formula & symmetry & case & functional & energy of formation [eV/atom] \\
\hline
RbBaGdH6 & Imm2 & - & DFT (r2SCAN) & -0.46 \\
monoclinic MgBaLi$_4$Te$_4$ & P2/m & - & HSEsol & -1.25 \\
LaRuAgP2 & P4/nmm & no spin & DFT (r2SCAN) & -0.94 \\
monoclinic AuLiI$_3$Cl & Pc & nonmagnetic calculation & r²SCAN+rVV10 & -0.64 \\
monoclinic SbAsP$_2$Se$_6$ & Cm & - & vdW-DF-cx & -0.09 \\
rhombohedral Fe$_3$Na$_4$O$_8$ & R$\bar{3}$m & - & r²SCAN+U & -1.49 \\
antiperovskite Ca3BiN & Pm-3m & - & hybrid DFT (HSE06) & -1.08 \\
rhombohedral WTiC$_2$ & R$\bar{3}$m & - & DFT (r2SCAN) & -0.50 \\
cubic GaRbF$_3$ & Fm$\bar{3}$m & - & DFT (r2SCAN) & -2.74 \\
Ho2CoPa4O14 & C2 & - & r²SCAN+U & -3.80 \\
monoclinic BeB$_{11}$C$_3$ & Cm & - & DFT (r2SCAN) & 0.01 \\
Ba2Zn3Ga & P6/mmm & - & DFT (r2SCAN) & -0.27 \\